Calculated properties

* gaseous AlMe3(PMe3), name: trimethyl(trimethylphosphine)aluminium: ωB97M-V//ωB97X-D3(BJ) (remark: not checked against measurements) IP_vert 8.77 eV, adiabatic ionization potential 7.73 eV
* gaseous S(OH)(OiPr), name: hydroxo(isopropoxo)sulfur: ωB97M-V//ωB97X-D3(BJ) (remark: not checked against measurements) IP_vert 8.76 eV, adiabatic ionization potential 8.09 eV, adiabatic electron affinity EA_ad (anion undergoes rearrangement) 1.17 eV, anion vertical detachment energy (after anion rearrangement) 2.19 eV
* gaseous Se(tBu)Cl, name: (tert-butyl)chloroselenium: PBE0-D3(BJ)//ωB97X-D3(BJ) (remark: not checked against measurements) IP_vert 8.38 eV, adiabatic ionization potential 8.26 eV, EA (adiabatic) 1.44 eV, anion vertical detachment energy 2.88 eV
* gaseous AlCp, name: (cyclopentadienyl)aluminium: ωB97M-V//ωB97X-D3(BJ) (remark: not checked against measurements) IP_vert 8.07 eV, adiabatic ionization potential 7.69 eV
* gaseous SeMe(NCO), name: (isocyanato)(methyl)selenium: ωB97M-V//ωB97X-D3(BJ) (remark: not checked against measurements) IP_vert 8.67 eV, adiabatic ionization potential 8.49 eV, EA (adiabatic) 1.31 eV
* gaseous AlMe(OH2), name: aqua(methyl)aluminium: ωB97M-V//ωB97X-D3(BJ) (remark: not checked against measurements) IP_vert 6.86 eV, adiabatic ionization potential 6.58 eV
* gaseous BiBr3, name: bismuth tribromide: ωB97M-V//ωB97X-D3(BJ) (remark: not checked against measurements) IP_vert 10.06 eV, adiabatic ionization potential 9.72 eV, electron affinity at the fixed neutral geometry 1.60 eV, EA (adiabatic) 2.47 eV, anion vertical detachment energy 3.97 eV
* gaseous FeH, name: iron monohydride: r²SCAN-D4//ωB97X-D3(BJ) (remark: not checked against measurements) IP_vert 7.68 eV, adiabatic ionization potential 7.69 eV, electron affinity at the fixed neutral geometry 0.87 eV, EA (adiabatic) 0.92 eV, anion vertical detachment energy 0.99 eV
* gaseous MoMe3, name: trimethylmolybdenum: ωB97M-V//ωB97X-D3(BJ) (remark: not checked against measurements) IP_vert 7.64 eV, adiabatic ionization potential 7.43 eV
* gaseous Te(OH), name: hydroxotellurium: B2GP-PLYP-D3(BJ)//ωB97X-D3(BJ) (remark: not checked against measurements) IP_vert 8.61 eV, adiabatic ionization potential 8.54 eV, electron affinity at the fixed neutral geometry 1.58 eV, EA (adiabatic) 1.74 eV, anion vertical detachment energy 1.78 eV
* gaseous HfBr2, name: hafnium dibromide: B2GP-PLYP-D3(BJ)//ωB97X-D3(BJ) (remark: not checked against measurements) IP_vert 7.88 eV, adiabatic ionization potential 7.32 eV, electron affinity at the fixed neutral geometry 1.35 eV, EA (adiabatic) 1.43 eV, anion vertical detachment energy 1.53 eV
* gaseous GaF2I, name: difluoroiodogallium: ωB97M-V//ωB97X-D3(BJ) IP_vert 10.69 eV
* gaseous MoF2(OH), name: difluoro(hydroxo)molybdenum: B2GP-PLYP-D3(BJ)//ωB97X-D3(BJ) (remark: not checked against measurements) IP_vert 9.23 eV, adiabatic ionization potential 8.62 eV
* gaseous MoH4, name: molybdenum tetrahydride: ωB97M-V//ωB97X-D3(BJ) (remark: not checked against measurements) IP_vert 9.39 eV, adiabatic ionization energy (AIE) including structural rearrangement of the cation 7.93 eV, electron affinity at the fixed neutral geometry 0.62 eV, EA (adiabatic) 1.28 eV, anion vertical detachment energy 1.76 eV
* gaseous SiEt3, name: triethylsilicon: CCSD(T)//ωB97X-D3(BJ) (remark: not checked against measurements) IP_vert 7.07 eV, adiabatic ionization potential 6.05 eV, electron affinity at the fixed neutral geometry 0.42 eV, anion vertical detachment energy 1.56 eV
* gaseous FeF2(CO), name: carbonyldifluoroiron: r²SCAN-D4//ωB97X-D3(BJ) (remark: not checked against measurements) IP_vert 9.77 eV, adiabatic ionization potential 9.53 eV, electron affinity at the fixed neutral geometry 1.13 eV, EA (adiabatic) 2.17 eV, anion vertical detachment energy 2.61 eV
* gaseous BCl3(PH3), name: trichloro(phosphine)boron: r²SCAN-D4//ωB97X-D3(BJ) (remark: not checked against measurements) IP_vert 9.95 eV, EA (adiabatic) 0.78 eV, anion vertical detachment energy 2.00 eV
* gaseous Fe(C2H4)(CO)3, name: tricarbonyl(ethylene)iron: ωB97M-V//ωB97X-D3(BJ) (remark: not checked against measurements; a ground state's spin is unsure) IP_vert 7.29 eV, EA (adiabatic) 1.77 eV
* gaseous AlCl3(SMe2), name: trichloro(dimethyl sulfide)aluminium: PBE0-D3(BJ)//ωB97X-D3(BJ) (remark: not checked against measurements) IP_vert 10.24 eV, adiabatic IE to a weakly bound cationic complex of fragments 9.35 eV, EA_ad (anion is a loosely bound fragment complex) 1.07 eV, VDE of the anionic complex of weakly interacting fragments 4.77 eV
* gaseous PtOCl, name: chlorooxoplatinum: CCSD(T)//ωB97X-D3(BJ) (remark: not checked against measurements; a ground state's spin is unsure) IP_vert 10.63 eV, adiabatic ionization potential 10.59 eV, electron affinity at the fixed neutral geometry 2.94 eV, EA (adiabatic) 3.52 eV
* gaseous HfCpCl3, name: trichloro(cyclopentadienyl)hafnium: PBE0-D3(BJ)//ωB97X-D3(BJ) (remark: not checked against measurements) IP_vert 9.59 eV, adiabatic ionization potential 9.20 eV, electron affinity at the fixed neutral geometry 0.32 eV, EA (adiabatic) 0.70 eV, anion vertical detachment energy 1.16 eV
* gaseous CoH(CO), name: carbonylhydridocobalt: PBE0-D3(BJ)//ωB97X-D3(BJ) (remark: not checked against measurements) IP_vert 8.75 eV, electron affinity at the fixed neutral geometry 0.78 eV
* gaseous SnCl2(NCMe), name: (acetonitrile)dichlorotin: PBE0-D3(BJ)//ωB97X-D3(BJ) (remark: not checked against measurements) IP_vert 9.40 eV, adiabatic ionization potential 8.38 eV, electron affinity at the fixed neutral geometry 0.50 eV, EA_ad (anion is a loosely bound fragment complex) 1.54 eV, VDE of the anionic complex of weakly interacting fragments 2.23 eV
* gaseous TeBr3, name: tellurium tribromide: PBE0-D3(BJ)//ωB97X-D3(BJ) (remark: not checked against measurements) IP_vert 8.69 eV, adiabatic ionization potential 7.62 eV, electron affinity at the fixed neutral geometry 2.90 eV, EA (adiabatic) 3.66 eV, anion vertical detachment energy 3.79 eV
* gaseous InMe2I, name: iododimethylindium: PBE0-D3(BJ)//ωB97X-D3(BJ) (remark: not checked against measurements) IP_vert 8.72 eV, adiabatic ionization potential 8.44 eV, EA (adiabatic) 0.97 eV
* gaseous CH2=CHCN, name: acrylonitrile: B2GP-PLYP-D3(BJ)//ωB97X-D3(BJ) IP_vert 11.00 eV, adiabatic ionization potential 10.75 eV
* gaseous SnCl3(OCH2CF3), name: trichloro(2,2,2-trifluoroethoxo)tin: ωB97M-V//ωB97X-D3(BJ) (remark: not checked against measurements) IP_vert 11.37 eV, adiabatic ionization potential 10.47 eV, electron affinity at the fixed neutral geometry 1.06 eV, EA (adiabatic) 2.52 eV, anion vertical detachment energy 3.93 eV
* gaseous TeO2Br2, name: dibromodioxotellurium: CCSD(T)//ωB97X-D3(BJ) (remark: not checked against measurements) IP_vert 11.44 eV, adiabatic ionization potential 10.81 eV, electron affinity at the fixed neutral geometry 2.31 eV, EA (adiabatic) 3.61 eV, anion vertical detachment energy 4.33 eV
* gaseous Ti(OiPr)3, name: triisopropoxotitanium: r²SCAN-D4//ωB97X-D3(BJ) (remark: not checked against measurements) IP_vert 6.34 eV, adiabatic ionization potential 6.06 eV, EA (adiabatic) 0.01 eV, anion vertical detachment energy 0.13 eV
* gaseous SiCl2(NH3), name: amminedichlorosilicon: ωB97M-V//ωB97X-D3(BJ) (remark: not checked against measurements) IP_vert 8.61 eV, adiabatic ionization potential 7.87 eV, EA_ad (anion is a loosely bound fragment complex) 0.48 eV, VDE of the anionic complex of weakly interacting fragments 1.56 eV
* gaseous AsH2(NEt2), name: (diethylamino)arsine: ωB97M-V//ωB97X-D3(BJ) (remark: not checked against measurements) IP_vert 8.22 eV
* gaseous WOCl4(SMe2), name: tetrachloro(dimethyl sulfide)oxotungsten: ωB97M-V//ωB97X-D3(BJ) (remark: not checked against measurements) IP_vert 9.73 eV, electron affinity at the fixed neutral geometry 3.28 eV